Relaxed structures from a DFT study of a Ga vacancy near the interface of HfO2 on GaN(0001)

They can include metastable forms and reference structures, such as a clean host or a free molecule. Learned potentials proposed many of the starting structures, and made any amorphous part.

A periodic cell (Ga149H8Hf72N150O146, charge -3), relaxed in HSE06:
525
Lattice="11.037 11.47 0 -11.92 11.47 0 0.3635 -0.1144 23.3649" pbc="T T T"
N -2.535 2.597 0.073
N 2.581 3.963 0.066
N -0.526 4.714 0.084
N -6.593 6.393 0.124
N 4.873 6.375 0.087
N 1.811 7.019 0.125
N -1.259 7.861 0.066
N -10.493 10.256 0.127
N 1.005 10.274 0.061
N -5.2 11.891 0.088
N 6.274 11.899 0.082
N -2.972 14.071 0.077
N -6.138 14.836 0.071
N 5.335 14.858 0.076
N 2.123 15.459 0.121
N -1.675 19.343 0.102
N 0.569 1.594 0.187
N -4.483 8.639 0.211
N 6.99 8.631 0.217
N -7.317 9.348 0.22
N 4.153 9.354 0.18
N 0.136 13.074 0.18
N -0.949 16.197 0.151
N 1.394 18.499 0.174
N -3.482 5.638 0.275
N -2.138 10.923 0.335
N 9.323 10.925 0.342
N -3.919 17.107 0.276
N -8.257 12.448 0.37
N 3.226 12.461 0.368
Ga 4.364 4.567 0.729
Ga 3.932 16.046 0.726
Ga 0.104 19.904 0.717
Ga -3.115 20.545 0.742
Ga -0.75 2.926 0.838
Ga -3.928 3.79 0.783
Ga 1.255 5.254 0.838
Ga -1.641 6.102 0.825
Ga 0.536 8.431 0.752
Ga -2.652 9.074 0.758
Ga -8.687 10.6 0.776
Ga 2.791 10.596 0.772
Ga -3.429 12.308 0.79
Ga 8.038 12.318 0.797
Ga -1.19 14.381 0.82
Ga -4.375 15.256 0.785
Ga 0.81 16.733 0.817
Ga -2.096 17.579 0.832
Ga -5.64 10.079 0.854
Ga 5.823 10.075 0.863
Ga -6.532 13.093 0.881
Ga 4.95 13.102 0.876
Ga -9.677 13.684 0.917
Ga 1.805 13.673 0.911
Ga 3.117 19.087 0.909
Ga -4.843 6.864 0.956
Ga 6.603 6.856 0.968
Ga 3.495 7.586 0.981
Ga -11.821 11.398 1
Ga -0.314 11.376 1
N 0.356 8.559 2.598
N 1.309 5.125 2.677
N -2.635 9.135 2.738
N -7.467 16.035 2.712
N 4 16.051 2.724
N 0.068 19.865 2.719
N -3.041 20.607 2.736
N -0.837 2.983 2.792
N -3.912 3.818 2.756
N -1.709 6.098 2.769
N 3.745 7.675 2.788
N -5.666 9.977 2.805
N 5.842 10.007 2.8
N -8.751 10.655 2.767
N 2.735 10.682 2.752
N -3.448 12.231 2.755
N 8.021 12.236 2.758
N -6.535 13.005 2.81
N 4.936 13.023 2.807
N -9.634 13.695 2.842
N 1.83 13.742 2.841
N -1.245 14.49 2.791
N -4.34 15.278 2.756
N 0.916 16.791 2.776
N -2.132 17.573 2.785
N 3.135 19.09 2.833
N -4.822 6.855 2.857
N -0.37 11.464 2.89
N -5.222 18.306 2.861
N -0.82 22.887 2.895
Ga -2.583 2.536 3.414
Ga 2.668 4.099 3.385
Ga -0.354 4.823 3.398
Ga -3.444 5.594 3.426
Ga 4.851 6.355 3.426
Ga -1.197 7.896 3.358
Ga -4.354 8.668 3.42
Ga 7.108 8.659 3.404
Ga -7.424 9.419 3.413
Ga 4.044 9.389 3.399
Ga -10.502 10.146 3.429
Ga 0.986 10.092 3.406
Ga -2.146 10.899 3.399
Ga 9.302 10.917 3.413
Ga -5.201 11.742 3.429
Ga 6.269 11.75 3.431
Ga -8.308 12.443 3.411
Ga 3.164 12.44 3.407
Ga -3.016 14.001 3.409
Ga -6.132 14.812 3.394
Ga 5.355 14.81 3.397
Ga 2.258 15.533 3.409
Ga -0.837 16.276 3.418
Ga -3.894 17.053 3.431
Ga 4.448 17.805 3.436
Ga 1.352 18.579 3.405
Ga -1.703 19.368 3.387
Ga 0.506 1.771 3.454
Ga 0.061 13.231 3.467
N -1.268 7.887 5.348
N 0.498 1.762 5.404
N 2.712 4.054 5.361
N -0.393 4.812 5.377
N -3.466 5.594 5.383
N 4.927 6.347 5.383
N -4.354 8.649 5.379
N 7.133 8.649 5.37
N -7.433 9.403 5.373
N 4.057 9.42 5.37
N 0.954 10.169 5.376
N -2.151 10.927 5.365
N 9.324 10.928 5.372
N -5.215 11.708 5.376
N 6.264 11.716 5.378
N -8.312 12.451 5.367
N 3.162 12.464 5.363
N 0.057 13.243 5.411
N -3.018 13.997 5.378
N 8.454 13.997 5.383
N -6.111 14.778 5.354
N 5.364 14.784 5.356
N 2.267 15.539 5.371
N -0.826 16.291 5.384
N -3.897 17.059 5.388
N 4.469 17.824 5.384
N 1.371 18.584 5.372
N -1.703 19.357 5.362
N 0.512 21.629 5.387
N 1.821 7.115 5.628
Ga 2.28 2.279 5.969
Ga -0.815 3.054 6.023
Ga 4.465 4.581 5.982
Ga 1.387 5.361 5.967
Ga -1.68 6.112 5.997
Ga -4.793 6.87 6.006
Ga 6.673 6.868 5.999
Ga 3.559 7.623 5.959
Ga 0.516 8.363 5.983
Ga -2.575 9.142 6.008
Ga 8.885 9.151 6.017
Ga -5.668 9.922 6.003
Ga 5.802 9.92 5.995
Ga -8.756 10.676 5.999
Ga 2.719 10.661 5.986
Ga -0.375 11.43 5.981
Ga 11.093 11.444 5.991
Ga -3.45 12.203 6.008
Ga 8.02 12.212 6.014
Ga -6.546 12.985 5.967
Ga 4.929 12.981 5.968
Ga 1.837 13.736 5.98
Ga -1.261 14.513 6.033
Ga -4.347 15.275 5.993
Ga 7.137 15.28 5.995
Ga 4.036 16.042 5.994
Ga 0.936 16.802 6.01
Ga -2.14 17.576 6.013
Ga 3.142 19.098 6.001
Ga 0.05 19.854 6.018
N 2.282 2.259 7.926
N 4.491 4.568 7.939
N -8.762 10.673 7.949
N 2.717 10.68 7.947
N -0.387 11.463 7.948
N -6.535 12.964 7.913
N 4.942 12.968 7.914
N 1.838 13.742 7.93
N 4.047 16.042 7.94
N -0.816 3.041 8.009
N 1.369 5.295 8.004
N -1.706 6.103 7.977
N -4.805 6.873 7.973
N 6.688 6.873 7.972
N 3.619 7.638 7.988
N 0.455 8.409 8.002
N -2.596 9.158 7.979
N 8.894 9.157 7.982
N -5.68 9.913 7.956
N 5.811 9.919 7.954
N 11.094 11.452 7.951
N -3.454 12.195 7.968
N 8.025 12.195 7.973
N -1.251 14.522 8.012
N -4.333 15.269 7.952
N 7.141 15.27 7.953
N 0.939 16.804 7.981
N -2.14 17.574 7.98
N 3.137 19.095 7.967
N 0.045 19.853 7.981
Ga 2.724 4.046 8.537
Ga 1.82 7.121 8.493
Ga -8.302 12.471 8.532
Ga 3.175 12.465 8.53
Ga -6.116 14.747 8.53
Ga 5.366 14.744 8.533
Ga 2.287 15.517 8.543
Ga 0.532 1.755 8.584
Ga -0.384 4.846 8.632
Ga -3.471 5.597 8.581
Ga 4.908 6.359 8.587
Ga -1.284 7.885 8.641
Ga -4.352 8.663 8.628
Ga 7.123 8.662 8.627
Ga -7.435 9.41 8.595
Ga 4.047 9.408 8.589
Ga 0.936 10.182 8.557
Ga -2.123 10.926 8.627
Ga 9.352 10.93 8.633
Ga -5.229 11.688 8.581
Ga 6.249 11.687 8.582
Ga 0.089 13.22 8.586
Ga -3.03 13.975 8.579
Ga 8.45 13.975 8.579
Ga -0.826 16.318 8.638
Ga -3.917 17.066 8.582
Ga 4.466 17.825 8.593
Ga 1.377 18.592 8.606
Ga -1.726 19.354 8.642
Ga 0.498 21.655 8.56
N 2.768 4.03 10.484
N -3.504 5.585 10.538
N 0.935 10.204 10.501
N -5.221 11.67 10.531
N 6.257 11.673 10.533
N -8.278 12.475 10.461
N 3.199 12.479 10.459
N -6.102 14.72 10.462
N 5.372 14.724 10.462
N 2.321 15.506 10.482
N -3.937 17.057 10.538
N 0.494 21.667 10.498
N 0.564 1.763 10.567
N 4.885 6.349 10.566
N 1.797 7.117 10.56
N -1.301 7.878 10.613
N -4.367 8.675 10.586
N 7.115 8.677 10.587
N -7.45 9.415 10.553
N 4.032 9.424 10.556
N -2.102 10.936 10.599
N 9.377 10.936 10.602
N 0.122 13.236 10.567
N -3.029 13.953 10.555
N 8.447 13.951 10.557
N 4.435 17.824 10.562
N 1.356 18.587 10.591
N -1.732 19.351 10.604
N -0.385 4.854 10.659
N -0.817 16.327 10.653
Ga 2.369 2.268 11.119
Ga -0.807 3.028 11.067
Ga 4.525 4.527 11.11
Ga 1.468 5.29 11.095
Ga -4.812 6.892 11.143
Ga 6.664 6.893 11.139
Ga 0.475 8.44 11.089
Ga -8.773 10.719 11.082
Ga 2.704 10.717 11.079
Ga 1.926 13.735 11.119
Ga -1.248 14.497 11.066
Ga -4.371 15.254 11.052
Ga 7.106 15.252 11.053
Ga 4.083 15.997 11.115
Ga 1.026 16.748 11.13
Ga 0.026 19.92 11.118
Ga 3.555 7.653 11.158
Ga -0.341 11.446 11.245
Ga 11.137 11.451 11.246
Ga -3.478 12.138 11.161
Ga 7.997 12.138 11.165
Ga -6.526 12.959 11.159
Ga 4.949 12.96 11.157
Ga 3.124 19.125 11.189
Ga -1.779 6.12 11.302
Ga -2.601 9.159 11.336
Ga 8.876 9.16 11.335
Ga -5.706 9.937 11.264
Ga 5.768 9.94 11.264
Ga -2.219 17.593 11.301
O -0.89 2.775 12.918
O 2.054 5.263 12.93
H 8.858 9.25 12.891
H -2.644 9.263 12.892
O -8.972 11.021 12.867
O 2.497 11.027 12.866
O -1.327 14.261 12.917
O 7.071 15.141 12.926
O -4.399 15.157 12.926
O -7.119 15.688 12.942
O 4.355 15.696 12.942
O 1.618 16.737 12.941
O 2.5 2.388 13.018
O -5.073 6.891 12.987
O 6.416 6.898 12.986
O 0.632 8.624 12.981
O -6.56 12.74 12.963
O 4.907 12.749 12.959
O 2.058 13.856 13.016
O 0.193 20.094 12.99
O 0.334 0.076 13.118
O -2.228 6.231 13.081
O 3.389 7.862 13.062
O -5.828 9.918 13.127
O 5.647 9.922 13.13
O -0.115 11.55 13.12
O -3.616 12.085 13.087
O 7.858 12.07 13.094
O -2.646 17.716 13.08
O 2.955 19.332 13.075
Hf 1.534 7.04 13.869
Hf -3.105 13.94 13.903
Hf 8.37 13.926 13.902
Hf 1.098 18.514 13.889
Hf 0.692 1.925 13.979
Hf 0.251 13.397 13.975
Hf -5.043 5.094 14.087
Hf -5.497 16.573 14.079
Hf -6.337 8.036 14.185
Hf 5.135 8.042 14.165
Hf -8.006 12.296 14.173
Hf 3.465 12.297 14.166
Hf 3.327 4.336 14.317
Hf -10.248 10.198 14.337
Hf 1.222 10.192 14.326
Hf 2.901 15.808 14.335
O 4.697 6.038 14.599
Hf -4.602 11.089 14.615
Hf 6.878 11.074 14.631
O 4.268 17.503 14.615
O -0.039 5.985 14.686
O -0.474 17.458 14.687
Hf -2.045 6.176 15.014
O -4.671 9.012 14.994
O 6.812 8.998 14.985
Hf -2.481 17.653 15.017
O -2.484 4.082 15.054
O -10.048 12.271 15.138
O 1.417 12.274 15.149
O -2.91 15.564 15.059
O 1.482 3.412 15.185
O -8.396 10.46 15.174
O 3.069 10.463 15.171
O 1.047 14.884 15.18
O -1.021 1.816 15.352
O 2.411 5.902 15.41
O -1.458 13.298 15.353
O 1.984 17.377 15.411
O 1.457 8.272 15.461
O -6.351 11.856 15.546
O 5.12 11.859 15.541
O -4.178 13.181 15.499
O 7.3 13.166 15.509
O -7.952 14.003 15.455
O 3.521 13.998 15.459
O 1.023 19.755 15.465
O -4.043 6.272 15.56
O -4.477 17.759 15.564
O -0.161 10.148 15.79
O 5.577 15.55 15.772
O -5.888 15.559 15.764
O -0.588 21.623 15.802
O -2.942 10.743 15.866
O 8.538 10.717 15.869
O -7.19 8.38 16.107
O 4.289 8.392 16.091
O -1.803 7.938 16.219
O -2.233 19.401 16.248
Hf 0.697 4.944 16.328
Hf 0.263 16.41 16.323
Hf -3.639 8.887 16.672
Hf 7.828 8.851 16.672
Hf 10.277 11.637 16.673
Hf -1.186 11.653 16.672
Hf -5.91 13.699 16.695
Hf 5.571 13.691 16.701
Hf -2.095 3.13 16.903
O -1.487 5.246 16.868
Hf -7.29 10.385 16.868
Hf 4.187 10.395 16.856
Hf -2.536 14.613 16.908
O -1.911 16.734 16.871
Hf 2.978 7.139 16.967
Hf 2.543 18.583 17.001
O 6.227 10.172 17.134
Hf -9.405 13.692 17.056
Hf 2.078 13.689 17.055
Hf -0.015 8.582 17.178
O -5.256 10.17 17.157
Hf -0.425 20.048 17.19
O 4.652 5.849 17.279
O 4.219 17.328 17.319
O 2.422 4.355 17.369
Hf -4.796 5.457 17.42
O 2.003 15.82 17.353
Hf -5.255 16.932 17.408
O 0.852 1.165 17.542
O 0.712 6.595 17.503
O 0.337 18.066 17.462
O -0.072 3.546 17.558
O 0.414 12.65 17.564
O -4.373 14.938 17.574
O 7.101 14.918 17.572
O -0.515 15.028 17.566
O -8.354 12.006 17.702
O 3.11 11.995 17.712
O 2.04 8.902 17.846
O -4.558 7.504 17.885
O 6.859 7.506 17.889
O 1.633 20.368 17.861
O -2.116 12.906 18.026
O 9.364 12.899 18.031
O -7.476 14.327 18.092
O 3.981 14.296 18.111
O -0.863 10.202 18.178
O -1.319 21.66 18.181
O -5.796 12.407 18.344
O 5.672 12.385 18.346
O -3.294 9.595 18.676
O 8.165 9.562 18.679
Hf 3.823 4.769 18.799
O -3.072 5.801 18.823
O 4.408 9.831 18.838
Hf 3.388 16.204 18.815
O -3.492 17.34 18.813
Hf -1.101 5.649 18.868
O -7.066 9.853 18.863
Hf -1.543 17.137 18.869
O 3.081 6.743 19.007
O -1.071 7.672 19.092
O 2.627 18.183 19.066
O -1.291 19.139 19.11
Hf 0.064 2.245 19.183
Hf -5.112 10.585 19.185
Hf 6.357 10.56 19.176
Hf -0.393 13.733 19.194
O 5.426 16.314 19.248
O -6.05 16.357 19.25
O 2.161 2.668 19.288
O 1.669 14.223 19.325
O -1.37 3.729 19.614
Hf 3.896 12.622 19.627
Hf -7.579 12.68 19.604
O -1.839 15.215 19.61
Hf -3.574 7.601 19.711
Hf -8.622 8.899 19.729
Hf 2.838 8.894 19.707
Hf -4.132 19.068 19.752
Hf 9.635 10.462 19.946
Hf -1.835 10.488 19.951
O -0.081 0.545 20.293
O -0.527 12.041 20.311
O -5.046 8.921 20.441
O -9.186 10.649 20.395
O 2.35 10.692 20.359
O 7.916 11.62 20.435
O -3.568 11.652 20.442
O 6.38 8.927 20.477
O 1.417 5.08 20.709
O 5.275 11.538 20.737
O -6.211 11.564 20.737
O -6.365 14.002 20.682
O 5.122 13.972 20.695
O 1.341 7.854 20.823
O 0.947 16.592 20.805
O 3.925 4.707 20.947
O 0.943 19.356 20.906
O -2.877 20.156 20.933
O -1.392 5.901 21.039
O -2.444 8.748 20.988
O 3.478 16.161 20.964
O -7.46 7.902 21.129
O 3.977 7.884 21.105
O -1.836 17.374 21.056
O -4.587 6.463 21.178
O -0.313 9.866 21.217
Hf -5.788 15.915 21.181
Hf 5.731 15.872 21.162
O -5.053 17.929 21.198
O 0.214 2.828 21.266
Hf -0.645 7.84 21.324
O -8.962 12.929 21.31
O 2.52 12.955 21.309
O -0.267 14.331 21.28
O -3.99 14.906 21.271
O 7.503 14.88 21.265
Hf -1.057 19.299 21.297
O -0.802 21.338 21.28
Hf 2.161 3.333 21.454
Hf 2.624 6.431 21.487
Hf -4.831 12.836 21.512
Hf 6.666 12.809 21.506
Hf 1.68 14.806 21.462
Hf 2.226 17.9 21.489
Hf -10.492 11.41 21.628
Hf 1.018 11.394 21.62
Hf -1.448 3.917 21.676
Hf -1.939 15.402 21.666
Hf -5.686 8.025 22.081
Hf 5.704 8.033 22.145
H -3.216 5.754 22.649
H -1.67 10.799 22.692
H 9.797 10.806 22.699
H -7.946 12.434 22.719
H 3.539 12.45 22.718
H -3.667 17.237 22.655
